First-principles data

amorphous In-Ga-Zn oxide (In:Ga:Zn = 3:1:1), In atom (bonded to 5 O and 1 H; to 6 O without the defect; 1.85 Å from the defect) at an O vacancy with one H 4.0 Å away (charge -1; as H on metal; the missing O was bonded to 2 In and 2 Zn; the metals nearest to the vacant site are Ga at 1.6 Å, In at 1.6 Å, Zn at 2.1 Å, Ga at 3.2 Å and Zn at 3.4 Å) by r²SCAN (remark: such values missed their lab check, which had only other elements; a learned potential made the glass; it may ionize in a larger cell; metals trap two of the electrons, and in HSE06 such forms are almost never as stable as charge +1) => ¹¹⁵In NQCC (C_Q) -135 MHz, asymmetry ηQ of the quadrupole coupling tensor 0.73
non-crystalline In2O3, In atom (bonded to 4 O; to 5 O without the defect; 2.30 Å from the defect) at an O vacancy (charge 0; the missing O was bonded to 4 In; nearest metals In at 1.9 Å, In at 2.1 Å, In at 2.3 Å, In at 2.8 Å and In at 3.9 Å) by LAK on r2SCAN geometries (remark: such values missed their lab check, which had only other elements; a learned potential made the glass; the structure isn't a minimum in HSE06; it may ionize in a larger cell) => ¹¹⁵In NQCC (C_Q) -222 MHz
a-InZnO (In:Zn = 5:1), In atom (bonded to 6 O; 3.06 Å from the defect) at interstitial H (charge -1; as H on metal; nearest metals In at 1.8 Å, In at 2.1 Å, In at 2.8 Å, In at 3.1 Å and In at 3.2 Å) by r²SCAN (remark: such values missed their lab check, which had only other elements; a learned potential made the glass; usually not the lowest form at this charge) => ¹¹⁵In NQCC (C_Q) 182 MHz, asymmetry ηQ of the quadrupole coupling tensor 0.45
a-InGaO (In:Ga = 1:5), In atom (bonded to 6 O; to 5 O without the defect; 3.74 Å from the defect) at an O vacancy holding one H (charge +1; as H on metal; the missing O was bonded to 3 Ga; nearest metals Ga at 1.5 Å, Ga at 1.9 Å, Ga at 3.4 Å, Ga at 3.6 Å and Ga at 3.6 Å) by r²SCAN (remark: such values missed their lab check, which had only other elements; a learned potential made the glass; includes a lasting rearrangement of the glass) => ¹¹⁵In NQCC (C_Q) 200 MHz, asymmetry ηQ of the quadrupole coupling tensor 0.76